{"formula": "Fe2ZnGa", "sg": "P4/mmm", "xc": "r2SCAN meta-GGA", "average interband ε₂ between 800 and 2500 nm": 25}
{"formula": "AuTeI", "sg": "P2_1/c", "xc": "HSE06 hybrid DFT", "calculated energy gap [eV]": 1.39, "experiment": "optical gap = 0.9 eV (approximate value, spectral reflectance)"}